With r2SCAN, we obtain for Rb3TcN3 (P2_1/c, #14) an energy above hull of 0.0 meV/atom, a cohesive energy of 3.61 eV/atom and a density of 4.32 g/cm³. Calculations on CrNiAl12 (Amm2, #38) with r2SCAN yield a states at the Fermi level of 0.30 per eV per atom.